Simulation summary

* PtTa₂ (I4/mmm): vdW-DF-C09 (remark: doubtful: it includes the strain energy of another functional's geometry) formation enthalpy -0.43 eV atom⁻¹
* IrCaP (I4₁md): HSE06 (remark: doubtful: it includes the strain energy of another functional's geometry) formation enthalpy -1.01 eV atom⁻¹
* GaAl₃Ni₃ (R3̄m): MACE-MPA-0 (machine-learned potential) formation enthalpy -0.48 eV atom⁻¹
* Pt₅PdNb₄ (Cmmm): PBEsol formation enthalpy -0.57 eV atom⁻¹
* SnCu₂SiF₁₂ (P1̄): PBEsol (remark: doubtful) formation enthalpy -2.26 eV atom⁻¹
* Zr2RhCo (Cmcm): r2SCAN formation enthalpy -0.52 eV atom⁻¹
* TaTi₃C₂N₂ (R3̄m): r2SCAN formation enthalpy -1.44 eV atom⁻¹
* PbMg₄Ba₄Ge₃ (I4mm): PET-OMAD-S (machine-learned potential) formation enthalpy -0.53 eV atom⁻¹